According to r2SCAN, a (110)-oriented surface of zirconium titanium vanadium nitride ZrTi2V2N5 (space group I4/mmm) (8.5 Å film) has a surface energy σ of 1.2 J m-2.